Calculated properties

Na2CeNpBr8 (P-1) by r²SCAN+U → mean atomic volume 34.8 Å³ per atom
KAgTiBr6 (P-31c) by r²SCAN+rVV10 → zz component of the K electric-field-gradient tensor in its principal axis system -0.062 ×10²¹ V/m², potassium electric field gradient (EFG) asymmetry parameter 0.00, abs(CQ) for K 0.091 MHz, highest K NQR frequency 0.046 MHz, zz component of the Ag electric-field-gradient tensor in its principal axis system 0.99 ×10²¹ V/m², silver electric field gradient (EFG) asymmetry parameter 0.00
TiCrGe (Pnma) by r2SCAN → elastic modulus c11 230 GPa, elastic modulus c12 87.0 GPa, elastic modulus c13 52.6 GPa, elastic modulus c22 147 GPa, elastic modulus c23 73.5 GPa, elastic modulus c33 260 GPa
Cs3Ca2I7 (I4/mmm) by r²SCAN+rVV10 shifted to the HSE06 gap → long-wavelength limit of the optical refractive index n∞ 1.81, high-frequency dielectric constant 3.26, index of refraction n for 589 nm light 1.85, long-wavelength birefringence 0.005, birefringence value (Δn) at λ = 589 nm 0.006, Abbe no. 25